Computed values

compound; symmetry; case; functional; remark; result
SrZn5; P6/mmm; -; vdW-DF2; -; lowest Γ-point phonon frequency excluding acoustic modes (imaginary reported as negative) 54.81 cm-1
Bi2CuLiSr2; P-6m2; -; TPSSh; -; calculated Eg^dir 0.279 eV
LaAsO3; R3m; -; r²SCANh; -; calculated bandgap 5.19 eV
HfMgN4TiZn; P2/m; +2.4% (001) biaxial strain, out-of-plane dimension fixed; DFT-r2SCAN; doubtful; "average high-frequency dielectric constant 9.654; directionally averaged long-wavelength refractive index 3.107"
HfZrCrMo3; R3m; -; DFT-r2SCAN; -; "DOS near EF (about ±0.4 eV) 0.606 states/eV per atom; maximum zone-centre vibrational frequency of the computational cell 332.8 cm-1; excess enthalpy over a mechanical mixture of F-43m HfZrCr4 and F-43m HfZrMo4 14.59 meV/atom"
NiSbSe; Pmn2_1; -; DFT-r2SCAN; -; "crystallographic density Dx 7.344 g/cc; average nearest-neighbor distance ⟨dNN⟩ 2.473 Å; lattice constant a 3.799 Å; b-axis lattice constant 5.075 Å; length of lattice vector c 6.085 Å; mean bond length between the Ni site and its 6 nearest neighbours 2.511 Å"
AgHg2InSe4; I-42m; -2% biaxial strain in the (001) plane; DFT (LDA); -; "ΔE vs. the undeformed cell 3.001 meV/atom; average in-plane stress (tensile positive) -0.856 GPa"
FeIr2Rh; I-4m2; at a pressure of 4 GPa; PET-OMat-S (machine-learned potential); -; lowest Γ-point phonon frequency excluding acoustic modes (imaginary reported as negative) 140.6 cm-1